Simulation summary

When antimony-site phosphorus (PSb) in lithium thioantimonate (Li3SbS4) in I-42m (1 out of 8) is calculated with r2SCAN+rVV10, the substitution energy is -0.57 eV.
We ran GGA-PBEsol on a (0 1 0)-oriented Al5Ir6Zr surface in Cmmm (18.8 Å thick film) and found that its density of states within about 0.2 eV of the Fermi energy is 0.435 states/eV per atom.
When silicon-site tin (SnSi) (site 4 of 4) in C5Si4W in R3m (1 out of 16) is calculated with optB88-vdW (remark: doubtful: it includes the strain energy of another functional's geometry), the substitution energy is 2.93 eV.
We ran r²SCAN on a (100) film of NiS2 (about 9 Å thick) and found that its calculated band gap is 0.00 eV.
We ran r²SCAN on a neutral gallium vacancy defect (VGa) (site 2 of 5) in As5Ga5InSb in Pm (periodic cell with 24 atoms) and found that its average outward displacement of the defect's nearest neighbors is -0.125 Å and its largest host-atom relaxation distance is 0.181 Å.
We ran HSE on a neutral strontium vacancy defect (VSr) (site 3 of 3) in ordered Sr0.75Ca0.25FeO3 in Amm2 (periodic cell with 40 atoms) (remark: doubtful) and found that its net spin magnetic moment per cell is 30.01 μB.
When sulfur-site iodine (IS) in 1T-titanium disulfide in P-3m1 (1 out of 18) is calculated with HSE06+D3(BJ), the calculated maximum bandgap in the neighbourhood of the Fermi energy is 0.777 eV and the calculated energy separation between the highest filled and lowest empty states is 0.000 eV. Experimentally, undoped TiS2 (CdI2 type, P-3m1) has a band gap of 0.3 eV (single crystal).
When a (1 1 0)-oriented Ag4Cu surface in P4/mmm (8.1 Å thick film) is calculated with LDA (VWN) (remark: doubtful: it includes the strain energy of another functional's geometry), the specific surface energy is 1.35 J m-2.
When a neutral chromium vacancy defect (VCr) in AlCrPt2 in P4/mmm (32-atom supercell, referenced to the pure elements) is calculated with r²SCAN, the formation enthalpy is 1.01 eV.
We ran DFT-LDA on selenium-site arsenic (AsSe) (next to 3 Hf) in Hf2PtS4Se2 in P3m1 (7.14% As-doped) and found that its calculated energy separation between the highest filled and lowest empty states is 0.000 eV.
We ran mBEEF on Ag2BaTe2 in Pnma (remark: doubtful: it includes the strain energy of another functional's geometry) and found that its heat of formation is -0.93 eV/atom.
We ran GGA-PBEsol on a neutral cobalt vacancy defect (VCo) (site 2 of 2) in Co2Pt in Pnma (in the cobalt-rich limit, using a cell of 24 atoms) and found that its formation enthalpy is 1.68 eV.
We ran GGA-PBEsol on Ga4PSb3 in P-43m and found that its heat of formation is -0.14 eV/atom.
When La2NiO6Ti in R-3 is calculated with r2SCAN+rVV10 (remark: not the ground state), the magnetic moment per atom is 0.20 μ_B/atom.
We ran DFT-LDA on LaZrPd6 in P4/mmm and found that its density of states within about 0.4 eV of the Fermi energy is 0.225 states/eV per atom.
We ran MACE-MPA-0 (machine-learned potential) on CaMg5Sn6 in C2/m (remark: doubtful; without LO-TO splitting) and found that its maximum zone-center phonon frequency (no LO-TO splitting) is 190 cm-1.
We ran r²SCAN on tungsten-site vanadium (site 2 of 2) in C5Ta2W3 in Cm (1 out of 9) and found that its substitution energy is 0.29 eV.
We ran HSE on the (001) surface of CoTeO3 in Pnma (7.9 Å film) (remark: not the ground state) and found that its electron affinity (EA) is 2.91 eV.
When platinum-site gold (AuPt) in Ba2PtZn2 in C2/m (1 out of 6) is calculated with DFT-LDA (remark: doubtful: it includes the strain energy of another functional's geometry), the substitution energy is 0.44 eV.
We ran GGA-PBEsol on MgNi3PdPt4 in Fmm2 and found that its calculated band gap is 0.00 eV.
When ordered LiMg0.5Cd0.5Bi in P-4m2 is calculated with r²SCAN, the lattice parameter along the a axis is 4.829 Å and the c lattice constant is 6.790 Å.
When a neutral indium-on-antimony antisite (InSb) (site 4 of 5) in AlAsIn5Sb5 in Cm (36-atom supercell, referenced to the pure elements) is calculated with MACE-MPA-0 (machine-learned potential), the formation enthalpy is 1.02 eV.
We ran MACE-MPA-0 (machine-learned potential) on CaPt2Au4 in I4/mmm and found that its cell volume per atom is 19.2 Å^3/atom.
We ran HSE on Ba6In4O10TeSe in I4/mmm and found that its cell volume per atom is 19.3 Å^3/atom.